Simulation summary

[DFT (r2SCAN)] Ca₂PdAuAs₂ (space group P-6m2): EFG Vzz (Au) = 36.3 ×10²¹ V/m², electric field gradient asymmetry η at the gold nucleus = 0.00, absolute value of the nuclear quadrupole coupling constant of gold = 480 MHz, Au NQR frequency ν_NQR (highest line) = 240 MHz
[DD-RSH-CAM] 2H-MoS₂, Ge_Mo center (remark: further charges may be stable): (-/0) charge transition level above the VBM = 0.28 eV, (-/0) charge transition level below the CBM = 1.07 eV, (2-/-) charge transition level above the VBM = 0.87 eV, (2-/-) charge transition level below the CBM = 0.48 eV
[DFT (r2SCAN)] La₂ZnIrO₆ (space group R-3), iridium-193 Mössbauer spectra: quadrupole splitting ΔEQ of Ir = -4.44 mm/s, EFG Vzz (Ir) = -26.4 ×10²¹ V/m², electric field gradient asymmetry η at the iridium nucleus = 0.76
[hybrid DFT (HSE06)] Hf₃Ni₄Bi₄ (space group I-42m), V_Bi center, 4e site (0, 0, 0.27) (remark: further charges may be stable): (0/+) charge transition level above the VBM = 0.33 eV, (0/+) charge transition level below the CBM = 0.23 eV
[DFT (r2SCAN)] PdPtAuZn (space group P4mm): EFG Vzz (Pt) = 5.79 ×10²¹ V/m², electric field gradient asymmetry η at the platinum nucleus = 0.00
[r²SCAN+rVV10 with HSE06 band edges] Ba₂OTe (space group P4/nmm), Cl_O center, in the growth environment that most promotes this defect (remark: further charges may be stable): defect formation energy of the +1 charge state for EF at the valence band edge = -1.77 eV, defect formation energy of the 0 charge state for EF at the valence band edge = 0.81 eV
[r²SCAN with HSE06 band edges] Nb₆C₅/InGaAs₂ (001) interface (remark: this method failed its lab check): n-type Schottky barrier height = -0.09 eV, p-type Schottky barrier height = 0.61 eV
[r²SCAN + spin-orbit coupling] CoTi₂S₄ (space group C2/m): MCA constant = 0.21 MJ/m³, magnetocrystalline energy = 0.15 meV per magnetic atom